{"formula": "wurtzite InSb(11-20) surface", "case": "slab thickness = 6.9 Å", "xc": "GGA-PBEsol", "avg. NN distance r_NN [Å]": 2.814, "geometric slab thickness excluding atomic radii [Å]": 5.121, "closest atom–atom distance [Å]": 2.797}
{"formula": "α-GeS", "case": "sheet, 4 ML", "xc": "rev-vdW-DF2", "avg. NN distance r_NN [Å]": 2.443, "thickness between the outermost atoms [Å]": 18.40, "mean layer spacing [Å]": 5.260}
{"formula": "rock-salt TiN(110) surface", "case": "slab thickness = 4.5 Å", "xc": "GGA-PBE", "avg. NN distance r_NN [Å]": 2.060, "geometric slab thickness excluding atomic radii [Å]": 2.959, "closest atom–atom distance [Å]": 2.013}
{"formula": "Ni3Ga4", "sg": "C2/m", "case": "(001) surface, 9.3 Å film", "xc": "GGA-PBE", "avg. NN distance r_NN [Å]": 2.410, "geometric slab thickness excluding atomic radii [Å]": 7.542, "closest atom–atom distance [Å]": 2.380}
{"formula": "orthorhombic TiZrSi2(010) surface", "sg": "Pmc21", "case": "slab thickness = 10.3 Å", "xc": "GGA-PBEsol", "avg. NN distance r_NN [Å]": 2.508, "geometric slab thickness excluding atomic radii [Å]": 9.259, "closest atom–atom distance [Å]": 2.375}
{"formula": "orthorhombic ZrHfO4(010) surface", "sg": "Pmmn", "case": "slab thickness = 7.2 Å", "xc": "GGA-PBE", "avg. NN distance r_NN [Å]": 2.023, "geometric slab thickness excluding atomic radii [Å]": 5.717, "closest atom–atom distance [Å]": 2.001}
{"formula": "trigonal Sb2Cl3I3", "sg": "P31m", "case": "sheet, 1L", "xc": "PBE+D3(BJ)", "avg. NN distance r_NN [Å]": 2.818, "thickness between the outermost atoms [Å]": 3.307, "a-axis length [Å]": 7.168}
{"formula": "TiPdGe", "sg": "P-62m", "case": "(10-10) surface, 3.8 Å film", "xc": "GGA-PBE", "avg. NN distance r_NN [Å]": 2.574, "geometric slab thickness excluding atomic radii [Å]": 2.567, "closest atom–atom distance [Å]": 2.531}
{"formula": "tetragonal WVTaSi6(110) surface", "sg": "I4mm", "case": "slab thickness = 4.5 Å", "xc": "GGA-PBEsol", "avg. NN distance r_NN [Å]": 2.495, "geometric slab thickness excluding atomic radii [Å]": 2.562, "closest atom–atom distance [Å]": 2.424}
{"formula": "hexagonal ScRbO2(11-20) surface", "sg": "P63/mmc", "case": "slab thickness = 4.9 Å", "xc": "GGA-PBE", "avg. NN distance r_NN [Å]": 2.204, "geometric slab thickness excluding atomic radii [Å]": 4.795, "closest atom–atom distance [Å]": 1.995}
{"formula": "NbVAsP", "sg": "Imm2", "case": "(100) surface, 8.3 Å film", "xc": "GGA-PBE", "avg. NN distance r_NN [Å]": 2.439, "geometric slab thickness excluding atomic radii [Å]": 7.009, "closest atom–atom distance [Å]": 2.340}
{"formula": "tetragonal AlPd4RuI2", "sg": "I4/mmm", "case": "sheet, 2 ML", "xc": "PBE+D3(BJ)", "avg. NN distance r_NN [Å]": 2.709, "thickness between the outermost atoms [Å]": 18.08, "mean layer spacing [Å]": 10.35}
{"formula": "trigonal ZnGeN2(11-20) surface", "sg": "P3m1", "case": "slab thickness = 7.9 Å", "xc": "GGA-PBEsol", "avg. NN distance r_NN [Å]": 1.850, "geometric slab thickness excluding atomic radii [Å]": 6.754, "closest atom–atom distance [Å]": 1.738}
{"formula": "ScAlN2", "sg": "Pna21", "case": "(010) surface, 10.3 Å film", "xc": "r²SCAN", "avg. NN distance r_NN [Å]": 1.900, "geometric slab thickness excluding atomic radii [Å]": 8.567, "closest atom–atom distance [Å]": 1.799}
{"formula": "FeB-type TiSi(001) surface", "case": "slab thickness = 10.0 Å", "xc": "GGA-PBE", "avg. NN distance r_NN [Å]": 2.468, "geometric slab thickness excluding atomic radii [Å]": 9.192, "closest atom–atom distance [Å]": 2.381}
{"formula": "orthorhombic NiCoSi2(110) surface", "sg": "Pmm2", "case": "slab thickness = 6.5 Å", "xc": "GGA-PBEsol", "avg. NN distance r_NN [Å]": 2.292, "geometric slab thickness excluding atomic radii [Å]": 4.403, "closest atom–atom distance [Å]": 2.212}